Simulation summary

Crystal & Symmetry & Case & Theory & Remark & Result \\
\hline
Ba$_{2}$IrH$_{5}$ & I4mm, #107 & - & DFT-HSE06 & doubtful & hole effective mass (harmonic mean over directions) 1.454 m₀ \\
Sn$_{2}$GaO & R3m, #160 & - & DFT-r2SCAN & - & E$_{f}$ -0.3 eV per atom \\
ZnLaAg$_{2}$ & R$\bar{3}$m, #166 & - & DFT-PBEsol & - & elastic constant C$_{13}$ 49.85 GPa; elastic constant C$_{33}$ 82.24 GPa; elastic constant C$_{44}$ 25.19 GPa; VRH Poisson's ratio 0.339; longitudinal sound velocity v$_{l}$ (polycrystalline) 3.611 km/s; shear sound speed (polycrystalline) 1.782 km/s \\
cubic double perovskite Sr2MnWO6 & Fm-3m & - & PBEsol+DMFT & - & largest persistent d-electron local moment in the paramagnet 4.770 μB; largest instantaneous d-electron local moment 4.794 μB \\
Y2ZrScP2 & Immm & -0.8% biaxial strain in the (001) plane & DFT-HSE06 & without LO-TO splitting & maximum zone-center phonon frequency (no LO-TO splitting) 269 cm-1 \\
TaSbO$_{5}$ & P4/n, #85 & - & DD-r2SCANH+SOC & - & calculated min. direct gap 5.298 eV \\
AgInSb & Ima2, #46 & - & DFT-PBEsol & - & K$_{0}$ 70 GPa \\
Sc3Al2N5 & R-3m & - & r2SCAN+rVV10 & - & E$_{f}$ -1.9 eV per atom \\
Sr$_{2}$AgAuO$_{4}$ & C2/m, #12 & - & DFT-HSE06 & - & V/N 16 Å^3/atom \\
TiCrC$_{2}$ & R3m, #160 & - & SevenNet-0 (machine-learned potential) & - & E$_{f}$ -0.3 eV per atom \\
Cd4MgSe5 & R-3m & - & DFT-r2SCAN & - & V/N 23 Å^3/atom \\
NiAl5 & C2/m & - & DFT-PBEsol & - & minimum optical phonon frequency ω$_{min}$ at the Γ point (imaginary modes negative) 112.0 cm-1; electron-phonon coupling constant λ 0.376; mean free path l$_{e}$ of conduction electrons at 300 K 11.45 nm \\
Zr2PtCuAl4 & Amm2 & - & r2SCAN+SOC & - & mean density of states in a window of roughly ±0.2 eV centred on E$_{F}$ 0.509 states/eV per atom \\
CuBO2 & C2/c & - & HSE06+D3 & - & average distance from Cu to its 2 nearest neighbors 1.893 Å \\
Rh$_{2}$In$_{3}$Sn & Fmm2, #42 & - & MACE-MPA-0 (machine-learned potential) & - & polycrystalline shear modulus in the Voigt-Reuss-Hill approximation 40.06 GPa; Hill Young's modulus E$_{H}$ 102.8 GPa; frequency of the highest optical mode at Γ in the computed cell 175.6 cm-1; energy relative to the composition-weighted average of RhSn$_{2}$ and RhIn$_{2}$ in their I4/mcm forms 10.19 meV/atom; VRH Poisson's ratio 0.283; longitudinal sound velocity v$_{l}$ (polycrystalline) 3.808 km/s \\
GaAl2Sb3 & P3m1 & at 8 GPa & DFT-HSE06 & - & calculated energy gap 1.5 eV \\
LaAlPAs & Cc, #9 & keeping the InAlPAs lattice & DFT-HSE06 & - & calculated energy gap 1.0 eV \\
LaO$_{2}$ & Immm, #71 & - & PET-MAD-S 1.6 (machine-learned potential) & - & average κ$_{L}$ at 300 K 10.58 W/m·K; mean κ$_{lat}$ of the monoisotopic crystal at T = 300 K 10.59 W/m·K \\
Au$_{2}$Al & Cmc2$_{1}$, #36 & - & DFT-r2SCAN & - & mean density of states in a window of roughly ±0.2 eV centred on E$_{F}$ 0.257 states/eV per atom \\
Ag$_{2}$InGaSe$_{4}$ & I$\bar{4}$2m, #121 & - & DFT (LDA) & - & V/N 25 Å^3/atom \\
Ag$_{2}$SnPbBr$_{6}$ & Cm, #8 & - & DFT-r2SCAN & - & V/N 37 Å^3/atom \\
Sc4AsSbBi2 & P2/m & - & DFT (LDA) & - & E$_{f}$ -1.0 eV per atom \\
Zn5SSe4 & R3m & -1.2% biaxial strain in the (11-20) plane & DFT-PBEsol & - & V/N 21 Å^3/atom \\
Ru$_{2}$Ga$_{3}$ & I4/mmm, #139 & - & MACE-MPA-0 (machine-learned potential) & - & elastic constant C$_{44}$ 66.19 GPa; VRH Poisson's ratio 0.319; longitudinal sound velocity v$_{l}$ (polycrystalline) 5.322 km/s; shear sound speed (polycrystalline) 2.747 km/s; Debye temperature Θ$_{D}$ from the average sound velocity 377.6 K \\